Calculated properties

r2SCAN+SOC gives a neutral B vacancy in WB4 [Immm] (under +1.5% of biaxial strain in the (001) plane, 40-atom cell) a N(E) within ~0.4 eV of E_F of 0.173 states/eV per atom.
GGA-PBE predicts that InGaN2 [P-4m2] has a V/N of 13.8 Å³ per atom.